Computed values

crystal, space group, measured, theory, result
Ga5As3Se3, No. 25, -, r²SCAN+rVV10, shear modulus μ 32 GPa; modulus of elasticity 79 GPa
HfTi2Sb, Cmcm, -, "r²SCAN, from the Fermi surface", average plasma frequency ω_p 3.08 eV
(101) TaWB surface, No. 127, -, r2SCAN, surface energy 3.52 J m⁻²
stannite Cu2HgGeS4, -, "density = 5.5339 g/cm³ (low-temperature tetragonal, calculated from X-ray cell); Cu2HgGeS4 (high-temperature orthorhombic, Pmn21): band gap = 1.6 eV", HSE06, theoretical minimum direct band gap 1.18 eV; calculated density 5.44 g/cm^3; energy above the convex hull of competing phases -21 meV/atom
Pd5Cd3, No. 139, -, r²SCAN+rVV10, magnetization M 0.00 μB/atom
CuIn3Se5, No. 1, -, r2SCAN, "r2SCAN phonon thermal conductivity in the a direction at 300 K from Boltzmann transport theory 2.91 W/(m·K); κ_L along b at 300 K (r2SCAN, phonon BTE) 3.20 W/(m·K); phonon thermal conductivity along the c axis at 300 K from r2SCAN Boltzmann transport calculations 3.43 W/(m·K); MFP below which phonons contribute 50% of κ_lat at 300 K (r²SCAN, BTE) 84.3 nm; isotope-pure κ_ph at T = 300 K, averaged over directions (BTE, r2SCAN) 3.13 W/(m·K); fractional four-phonon contribution to the inverse lifetime of heat-carrying phonons at 300 K from Boltzmann transport theory at the r2SCAN level 12.8 %"
Ba2ZnSb2, No. 72, -, "AMSET without the carriers' screening of phonons (r²SCAN's bands fitted to HSE06's, with spin-orbit coupling)", "fraction of electron scattering due to polar phonons in the pure crystal at 600 K 96 %; thermoelectric power factor (PF) anisotropy ratio, best/worst axis, with electron doping optimised for the best axis (AMSET, T = 600 K) 1.4; maximum n-type power factor along the best axis at 600 K (AMSET) 13.0 μW/(cm K²); n-type electrical conductivity from AMSET at a carrier density of 10¹⁹ cm⁻³ and T = 600 K 15 S/cm; AMSET-calculated mobility at 600 K for an electron concentration of 10¹⁹ cm⁻³ 9 cm2/V·s"
Zr3Cu2Zn, Fd-3m, -, r2SCAN, hyperbolic bandwidth 0.00 eV; CIELAB chroma 10; CIE L* 83; redness (a*) -3; color coordinate b* 10; plasma energy (minimum over polarisation directions) 2.33 eV